Simulation summary

gas-phase dissociative electron attachment e⁻ + LaCl3(PMe3) → LaCl2(PMe3) + Cl⁻ by r²SCAN-D4//ωB97X-D3(BJ) (remark: not checked against measurements) → 0 K thermochemical limit for the reaction 1.96 eV
interstitial H near the pseudomorphic Al0.5Ga0.5N/GaN(0001) interface, 2.7 Å into the GaN from interface 1, the Ga face, (0001), of GaN against Al0.5Ga0.5N, bonded to 1 N at charge +1, bonded to 3 Ga at charge -1, Fermi level at the VBM of GaN, against H2 molecules by DFT-r2SCAN (remark: one site in one model; its depth differs with its charge; not checked against measurements) → E_form(q = +1) -0.14 eV
reaction Ti(CH3)2Cp2(g) + 31/3 SiH2Cl2(g) → TiSi2(s) + 25/3 SiCl2(g) + 6 C2H4(g) + 13/3 H2(g) + 4 HCl(g) by ωB97M(2) with measured sublimation enthalpies and rev-vdW-DF2's formation energy of the solid (remark: the same calculation in ωB97M-V missed its lab check) → change in enthalpy on reaction, ΔH, at 298 K 16.58 eV
extra O atom at an interstitial site near the amorphous HfO2/amorphous Al2O3 interface, 0.9 Å into the amorphous HfO2 from interface 1, bonded to 1 Hf + 1 O at charge +2, bonded to 2 Al + 1 Hf at charge -2 by DFT-HSE06 (remark: one site in one model) → net magnetic moment (spin only) in charge state +2 2 μB, O–O bond length, the shortest bond of the O atom, in charge state +2 1.191 Å, IAO atomic charge of O for the defect in charge state +2 0.03 e, Hirshfeld spin on the main spin-bearing atom, O, q = +2 0.98 μB
SnS-type SnGeSeTe monolayer with Ge and Te on top and Sn and Se on the bottom, geometry optimization started from a polar phase by DFT (LDA) (remark: not checked against measurements) → cation effective charge over the full polar displacement 6.9 e
(V_N + 2F) defect near the interface of Al2O3 with the GaN(0001) substrate, 1.5 Å deep in GaN, interface 1, Ga-face (0001) GaN/Al2O3 by DFT-HSE06 (remark: one site in one model; the defect moves or rebonds away from this site; includes a wider rearrangement of the stack; a lower state of another sort isn't counted; not checked against measurements) → binding energy (positive if bound) relative to 2 separate atoms of interstitial F 5.1 Å into the GaN (Fermi level at the VBM of GaN) 4.71 eV
HI(ads) on (Al,Sc)-terminated Al3Sc(111) with I preadsorbed at 6.0 nm⁻², slab area 1.16 × 10⁻¹⁴ cm² per cell by optB88-vdW//rev-vdW-DF2 (remark: the same calculation in rev-vdW-DF2 missed its lab check on clean surfaces; it binds differently on the clean surface) → shift in adsorption energy vs. the clean surface (positive if weaker) 0.26 eV
4H-SiC (P63mc), As on Si's site next to interstitial C, in its lowest form at each charge by DD-r²SCAN (remark: the spin is unsure; the pair may not be bound; not checked against measurements) → lowest of the three principal elastic dipole components, charge +1, Fermi level pinned to the VBM (positive = lattice dilation) 14.0 eV, intermediate principal value of the elastic dipole tensor (positive = expansive) for charge state +1, Fermi level at the VBM 15.9 eV, maximum eigenvalue of the elastic dipole tensor Pij for q = +1 and EF = E_VBM (positive = expansive) 36.7 eV
(10-10) face of AlN whose topmost Al atoms each carry one NH2 and whose topmost N atoms each carry one H, band of the rock of NH2 bonded to Al (mixed with the Al-N stretch of NH2 bonded to Al; 4 modes per cell) at the reacting site after the step N-H* + N-Hf(NH2)3* → (N)2Hf(NH2)2* + NH3 (earlier: HfCl4 binds at N-H and loses Cl as HCl, then NH3 replaces the grafted group's Cl with NH2, releasing HCl (three times)), computational cell 0.9 nm² in area by rev-vdW-DF2 (remark: not checked against measurements; the product may have lower forms) → surface-normal component of the infrared intensity per cell 29 km/mol
pristine α-Al2O3(0001), C atom (in C2H6N; bonded to 3 H and N; one of 2 alike) of reacted Ta(NMe2)5 (split into C8H24N4Ta (on Al and O) and C2H6N (on Al)), adsorbed at a surface density of 0.73 × 10¹⁴ per cm² by HSE06 ΔSCF on r²SCAN+rVV10 geometries (remark: not checked against measurements; other products may be lower) → C 1s XPS binding-energy shift relative to C bonded to 3 H and N in gas-phase pentakis(dimethylamino)tantalum -0.71 eV
α-cristobalite SiO2(101) with a surface NH2 density of 4.9 nm⁻², etch step (*O)3Si(NH2) + H2O(g) → (*O)3Si(OH) + NH3(g) (H2O replacing NH2), simulation box with 1.63 nm² in-plane area by r²SCAN+rVV10 (remark: not checked against measurements; a better way to the gas may need less; the surface is metastable, as it has a lower form) → desorption energy of the gas-phase product 0.29 eV
monoclinic gallium oxide, manganese atom occupying a gallium lattice site, Ga_oct site, q = 0, 4 unpaired electrons, orientation-averaged by r²SCAN + T-matrix and Boltzmann transport (remark: this method missed its lab check; leaves out scattering by the defect's spin or reorientation) → critical defect concentration for a 10% drop in κL at 300 K 1.3e+20 cm⁻³
monoclinic hafnium oxide (P21/c), scandium atom occupying a hafnium lattice site adjacent to a scandium atom occupying a hafnium lattice site, charge -1, spin 1/2, about C1 symmetry, nucleus: Sc with 7 O at 2.06 to 2.33 Å, part of the defect, 2.17 Å from the atom with the most spin by DFT-HSE06 (remark: transition-metal guests' couplings missed their lab check; this charge is never the stable one) → isotropic ⁴⁵Sc hyperfine coupling constant A_iso -13.2 MHz, axial ⁴⁵Sc HFC parameter b (A∥ = A_iso + 2b) -0.24 MHz
H-terminated Si(110) (one H per surface Si atom), etch step (*Si)(*SiH)2Si• + SF4(g) → (*Si)(*SiH)2SiF + SF3(g) (the dangling bond taking F from SF4), simulation box with 1.25 nm² in-plane area by transition-state theory on rev-vdW-DF2//r²SCAN+rVV10 (remark: r2SCAN+rVV10 missed its lab check on barriers; semilocal DFT tends to lower or remove radicals' barriers) → log10(r/s⁻¹) for barrier crossing per vacant site from the gas at 1 Torr and 25 °C 3.9, log10(r/s⁻¹) for barrier crossing per vacant site from the gas at 1 Torr and 250 °C 3.0, log10(r/s⁻¹) for barrier crossing per vacant site from the gas at 1 Torr and 600 °C 2.8, log10(k/s⁻¹) for barrier crossing from the adsorbed state at 25 °C 8.3, log10(k/s⁻¹) for barrier crossing from the adsorbed state at 250 °C 10.3, log10(k/s⁻¹) for barrier crossing from the adsorbed state at 600 °C 11.4
wurtzite gallium nitride (P63mc), barium atom occupying a gallium lattice site, q = -1 by HSE06 (partly with r²SCAN force constants) + T-matrix (remark: not checked against measurements; the defect's scattering is probably a little low; a charged defect's resonance can depend on the cell's size; from a small supercell, whose images affect the defect strongly) → frequency of the lowest phonon-scattering resonance, sharp or broad, determined from scattering phase shifts 2.3 THz
non-crystalline In–Ga–Zn oxide with [In]:[Ga]:[Zn] = 2:1:3, O atom (bonded to 3 In and 1 Zn at 2.00 to 2.59 Å), quenched sample no. 6, free of defects by LAK on r²SCAN geometries (remark: such values missed their lab check; a learned potential made the glass; the sign means little, as η is near 1) → nuclear quadrupole coupling constant C_Q of ¹⁷O -2.81 MHz
ferroelectric orthorhombic (Pca2_1) HfO2 with 3.12% uncompensated oxygen vacancies (per O site), (111) film, 0% biaxial strain, Hf32O62 supercell, uniform switching with polar and spacer layers exchanging roles by r²SCAN+rVV10 (remark: not checked against measurements; another path to the same state is lower) → ferroelectric switching energy barrier 102.9 meV per formula unit
gas-phase dissociation SbMe2(OSiMe3)⁻ → SbMe2⁻ + OSiMe3 by ωB97M-V//ωB97X-D3(BJ) (remark: not checked against measurements; the ion is at best metastable) → dissociation energy (T = 0 K) 2.84 eV
NbSi2 (niobium disilicide) (P6222), vacancy-mediated migration of chromium, substituting for Nb, as a complex with a vacant Nb site by DFT-r2SCAN (remark: not checked against measurements; an upper bound; activation energies built on it missed their lab check) → migration energy along [010] 4.94 eV, upper bound on the barrier to 3D long-range migration, Em 5.02 eV, highest transition-state energy among the impurity hops, referenced to the ground-state impurity–vacancy complex 4.62 eV
monoclinic zirconia, copper atom occupying a zirconium lattice site, total magnetic moment 1 μB for q = -2 and 0 μB for q = -3 by HISS (remark: the host also self-traps holes; such values missed their lab check) → vertical emission energy for radiative capture of a hole by the defect in charge state -3 3.57 eV, vertical optical transition energy for hole ionization at q = -2 5.96 eV
the aqueous cleavage of the Hf-O bond of Hf(OH)3-OHf(OH)3 (a cluster model of HfO2) by HF2⁻, 4 further explicit waters, etchant at 1 mol/L, a path on which the metal first binds the new group by PBE0-D3(BJ)/SMD//B3LYP-D4 (remark: this method missed its lab check; includes the metal's uptake of water; the metal may hold too few waters; forms with a further bridge, which can be much lower, were left out) → Gibbs energy ΔG of the post-reactive complex relative to the reactants at infinite separation (25 °C) -138.7 kJ/mol
the reaction Co(CO)4* → Co(CO)3* + CO* on Co/Si-terminated CoSi(100) precovered with 12.8 H per nm², 1.17 nm² cell by r²SCAN+rVV10//rev-vdW-DF2 (remark: the same calculation in rev-vdW-DF2 missed its lab check on clean surfaces' barriers; the layer rearranges into a higher form than its reference, and a lower one may exist; it may split as it lands; the slab's lower magnetic state isn't used; further bonds break past the saddle) → reaction barrier measured from the adsorbed reactant 0.43 eV
otherwise H-saturated Ge(110), reaction C2H4(g) → C2H4* (addition to dangling bonds; one C atom bonds to each site) at two top atoms that face each other across a trough (bare Ge and bare Ge), slab model with a 1.36 nm² lateral cell by r²SCAN+rVV10 → final-state C–Ge bond length (shorter of the two bonds formed) 2.02 Å, longer of the two new C-Ge bond distances in the product 2.02 Å
OH-terminated amorphous InGaZnO4 (6.9 OH nm⁻²), band of the Al-O stretch of OH bonded to Al and In (mixed with the Al-O stretch of O bonded to Al and two Zn; one mode per cell) at the reacting site after the step O-H* + O-AlCl2* → (O)2AlCl* + HCl (earlier: AlCl3 monomer binds at O-H and loses Cl as HCl), computational cell 1.2 nm² in area by DFT-PBEsol (remark: not checked against measurements; one small patch, and a learned potential made the glass; other bonds also changed, which the equation doesn't show; the product may have lower forms) → surface-normal component of the infrared intensity per cell 13 km/mol